Calculated properties

solid Mn(C2H12B2N)2 (C2H12B2N has SMILES [BH3-][N+]([BH3-])(C)C), I-42d molecular crystal with 4 formula units in the primitive unit cell by PBE0-D4//rev-vdW-DF2 (remark: the same calculation in rev-vdW-DF2 missed its lab check on differences between like compounds; melting and decomposition are ignored; this method overstates metal-organics' vapor pressures, on average over tenfold) → log10 of the vapor pressure in Pa at 25 °C 0.7, log10 of the vapor pressure in Pa at 50 °C 1.9, log10 of the vapor pressure in Pa at 100 °C 3.7, log10 of the vapor pressure in Pa at 150 °C 5.0, equilibrium sublimation temperature at p = 1 Torr 330 K
solid Sc(thd)3, disordered molecular crystal modeled as ordered, space group C2/c, 4 formula units in the primitive cell by rev-vdW-DF2 (remark: this method missed its lab check on differences between like compounds; melting and decomposition are ignored; this method overstates metal-organics' vapor pressures, on average over tenfold; this functional's sublimation energies depend on the pseudopotentials) → log10 of the vapor pressure in Pa at 25 °C -6.5, log10 of the vapor pressure in Pa at 125 °C 0.3, log10 of the vapor pressure in Pa at 175 °C 2.5, log10 of the vapor pressure in Pa at 225 °C 4.3, equilibrium sublimation temperature at p = 1 Torr 439 K
solid Cu2(C14H25N2O)2 (C14H25N2O has SMILES COC(=NC1CCCCC1)[N-]C1CCCCC1), P21/c molecular crystal with 2 formula units in the primitive unit cell by rev-vdW-DF2 (remark: this method missed its lab check on differences between like compounds; melting and decomposition are ignored; this method overstates metal-organics' vapor pressures, on average over tenfold; a very soft mode may overstate the entropy and pressure; this functional's sublimation energies depend on the pseudopotentials) → log10 of the vapor pressure in Pa at 225 °C 0.4, log10 of the vapor pressure in Pa at 275 °C 2.3
solid-phase Al(acac)3 (acac = acetylacetonate), P21/c molecular crystal with 4 formula units in the primitive unit cell by rev-vdW-DF2 (remark: this method missed its lab check on differences between like compounds; melting and decomposition are ignored; this method overstates metal-organics' vapor pressures, on average over tenfold; this functional's sublimation energies depend on the pseudopotentials) → log10 of the vapor pressure in Pa at 25 °C -4.1, log10 of the vapor pressure in Pa at 75 °C -0.6, log10 of the vapor pressure in Pa at 125 °C 1.9, log10 of the vapor pressure in Pa at 175 °C 3.8
solid Pt(C8H8NO)2 (C8H8NO has SMILES CC([O-])=Cc1ccccn1), molecular crystal, SG P21/c, 2 f.u./primitive cell, hypothetical packing modeled on the Pd analog by PBE0-D4//rev-vdW-DF2 (remark: the same calculation in rev-vdW-DF2 missed its lab check on differences between like compounds; melting and decomposition are ignored; this method overstates metal-organics' vapor pressures, on average over tenfold) → log10 of the vapor pressure in Pa at 25 °C -6.9, log10 of the vapor pressure in Pa at 175 °C 1.3, log10 of the vapor pressure in Pa at 225 °C 3.0, log10 of the vapor pressure in Pa at 275 °C 4.3, equilibrium sublimation temperature at p = 1 Torr 471 K
solid Mn(C3HF4)(CO)5 (C3HF4 has SMILES FC(F)=[C-]C(F)F), molecular crystal, space group P21/c, 4 formula units per primitive cell by rev-vdW-DF2 (remark: this method missed its lab check on differences between like compounds; melting and decomposition are ignored; this method overstates metal-organics' vapor pressures, on average over tenfold; this functional's sublimation energies depend on the pseudopotentials) → log10 of the vapor pressure in Pa at -50 °C -0.7, log10 of the vapor pressure in Pa at 0 °C 2.6, log10 of the vapor pressure in Pa at 25 °C 3.8, log10 of the vapor pressure in Pa at 50 °C 4.9, equilibrium sublimation temperature at p = 1 Torr 265 K
solid Ga(C8H14NO)(NMe2)2 (C8H14NO has SMILES CC([O-])=CC(C)=NC(C)C), molecular crystal, space group P21/c, 4 formula units per primitive cell by PBE0-D4//rev-vdW-DF2 (remark: the same calculation in rev-vdW-DF2 missed its lab check on differences between like compounds; melting and decomposition are ignored; this method overstates metal-organics' vapor pressures, on average over tenfold) → log10 of the vapor pressure in Pa at 25 °C 1.1, log10 of the vapor pressure in Pa at 50 °C 2.5, log10 of the vapor pressure in Pa at 100 °C 4.6, log10 of the vapor pressure in Pa at 150 °C 6.3, equilibrium sublimation temperature at p = 1 Torr 317 K
solid In(C5H10NOS)3 (C5H10NOS has SMILES CCN(CC)C(=O)[S-]), P-1 molecular crystal with 2 formula units in the primitive unit cell by rev-vdW-DF2 (remark: this method missed its lab check on differences between like compounds; melting and decomposition are ignored; this method overstates metal-organics' vapor pressures, on average over tenfold; a very soft mode may overstate the entropy and pressure; this functional's sublimation energies depend on the pseudopotentials) → log10 of the vapor pressure in Pa at 175 °C -0.4
solid Fe(C8H14NO)2 (C8H14NO has SMILES CC([O-])=CC(C)=NC(C)C), molecular crystal, space group Iba2, 4 formula units per primitive cell by r2SCAN-D4//rev-vdW-DF2 (remark: the same calculation in rev-vdW-DF2 missed its lab check on differences between like compounds; melting and decomposition are ignored; this method overstates metal-organics' vapor pressures, on average over tenfold) → log10 of the vapor pressure in Pa at 25 °C -3.7, log10 of the vapor pressure in Pa at 125 °C 1.8, log10 of the vapor pressure in Pa at 175 °C 3.6, log10 of the vapor pressure in Pa at 225 °C 5.0, equilibrium sublimation temperature at p = 1 Torr 407 K
solid Cr(acac)3, molecular crystal, space group P21/c, 4 formula units per primitive cell by PBE0-D4//rev-vdW-DF2 (remark: the same calculation in rev-vdW-DF2 missed its lab check on differences between like compounds; melting and decomposition are ignored; this method overstates metal-organics' vapor pressures, on average over tenfold) → log10 of the vapor pressure in Pa at 100 °C 2.0, log10 of the vapor pressure in Pa at 150 °C 4.0, log10 of the vapor pressure in Pa at 200 °C 5.6
solid Ca(C14H23)2(thf) (C14H23 has SMILES CC(C)c1cc(C(C)C)c(C(C)C)[cH-]1), molecular crystal, space group C2/c, 2 formula units per primitive cell, hypothetical packing copied from the Sr analogue by rev-vdW-DF2 (remark: this method missed its lab check on differences between like compounds; melting and decomposition are ignored; this method overstates metal-organics' vapor pressures, on average over tenfold; this functional's sublimation energies depend on the pseudopotentials) → log10 of the vapor pressure in Pa at 25 °C -11.0, log10 of the vapor pressure in Pa at 200 °C 0.1, log10 of the vapor pressure in Pa at 250 °C 1.8, log10 of the vapor pressure in Pa at 300 °C 3.3, equilibrium sublimation temperature at p = 1 Torr 533 K
solid Mo(C5H5)(allyl)(CO)2, ordered P21/c representation of a disordered molecular crystal, 8-formula-unit primitive cell, hypothetically packed as in the analogous Cr compound by rev-vdW-DF2 (remark: this method missed its lab check on differences between like compounds; melting and decomposition are ignored; this method overstates metal-organics' vapor pressures, on average over tenfold; this functional's sublimation energies depend on the pseudopotentials) → log10 of the vapor pressure in Pa at 25 °C -0.3, log10 of the vapor pressure in Pa at 75 °C 1.9, log10 of the vapor pressure in Pa at 125 °C 3.6, equilibrium sublimation temperature at p = 1 Torr 353 K